{"formula": "Au6NiZn", "sg": "P4/mmm", "xc": "r2SCAN meta-GGA", "m(Ni) [μB]": 0.10}